ordered AlAs0.25Sb0.75 (P3m1), uniaxially strained by +3% along [0001]
functional: r²SCAN
remark: without LO-TO splitting
highest zone-center phonon: 344 cm-1

AlVO4 (Cmcm)
functional: r²SCAN
remark: without LO-TO splitting
highest zone-center phonon: 998 cm-1

SnTiSe2Te2 (P3m1)
functional: HSE06+D3(BJ)
remark: without LO-TO splitting
highest zone-center phonon: 295 cm-1

In3GaN3Sb (R3m)
functional: GGA-PBEsol
remark: without LO-TO splitting
highest zone-center phonon: 599 cm-1